## Ni6ZnIn (P-6m2)
PBEsol+DMFT results
maximum PM-phase persistent d-shell moment: 0.215 Bohr magnetons
largest equal-time local magnetic moment of any d shell: 1.000 Bohr magnetons
mass enhancement m*/m: 1.959

## MoSn<sub>4</sub>S<sub>10</sub> (P-3m1)
PBEsol+DMFT results
maximum PM-phase persistent d-shell moment: 0.787 Bohr magnetons
largest equal-time local magnetic moment of any d shell: 2.011 Bohr magnetons
mass enhancement m*/m: 1.683

## BaNb5O8 (P4/m)
PBEsol+DMFT results
maximum PM-phase persistent d-shell moment: 0.098 Bohr magnetons
largest equal-time local magnetic moment of any d shell: 1.541 Bohr magnetons
mass enhancement m*/m: 1.108

## Ir<sub>4</sub>PdNi (Amm2)
PBEsol+DMFT results
maximum PM-phase persistent d-shell moment: 0.200 Bohr magnetons
largest equal-time local magnetic moment of any d shell: 1.062 Bohr magnetons
mass enhancement m*/m: 1.165

## Ni<sub>2</sub>Co<sub>3</sub>In<sub>3</sub> (P-62m), in the unit cell of Pd<sub>2</sub>Co<sub>3</sub>In<sub>3</sub>
PBEsol+DMFT results
maximum PM-phase persistent d-shell moment: 1.407 Bohr magnetons
largest equal-time local magnetic moment of any d shell: 1.778 Bohr magnetons
mass enhancement m*/m: 4.903

## Sr<sub>2</sub>CoPO<sub>6</sub> (Fm-3m)
PBEsol+DMFT results
maximum PM-phase persistent d-shell moment: 3.724 Bohr magnetons
largest equal-time local magnetic moment of any d shell: 3.756 Bohr magnetons

## Ti<sub>6</sub>Ga<sub>2</sub>C (Fm-3m)
PBEsol+DMFT results
maximum PM-phase persistent d-shell moment: 0.268 Bohr magnetons
largest equal-time local magnetic moment of any d shell: 1.631 Bohr magnetons
mass enhancement m*/m: 1.239

## Sc5RhAu4 (P4/mmm)
PBEsol+DMFT results
maximum PM-phase persistent d-shell moment: 0.037 Bohr magnetons
largest equal-time local magnetic moment of any d shell: 1.180 Bohr magnetons
mass enhancement m*/m: 1.014

## Mn2CoInN (P4/mmm), +1% biaxial strain in the (001) plane
PBEsol+DMFT results
maximum PM-phase persistent d-shell moment: 2.332 Bohr magnetons
largest equal-time local magnetic moment of any d shell: 2.849 Bohr magnetons

## BaTi<sub>2</sub>InO<sub>6</sub> (Cm), in the unit cell of BaTi<sub>2</sub>AlO<sub>6</sub>
PBEsol+DMFT results
maximum PM-phase persistent d-shell moment: 0.972 Bohr magnetons
largest equal-time local magnetic moment of any d shell: 1.387 Bohr magnetons

## PtV2S6 (C2/m)
PBEsol+DMFT results
maximum PM-phase persistent d-shell moment: 0.087 Bohr magnetons
largest equal-time local magnetic moment of any d shell: 1.752 Bohr magnetons
mass enhancement m*/m: 1.065

## ordered Ba<sub>0.5</sub>Sr<sub>0.5</sub>RhO<sub>3</sub> (P3m1), +3.6% (0001) biaxial strain
PBEsol+DMFT results
maximum PM-phase persistent d-shell moment: 0.306 Bohr magnetons
largest equal-time local magnetic moment of any d shell: 1.381 Bohr magnetons
mass enhancement m*/m: 1.222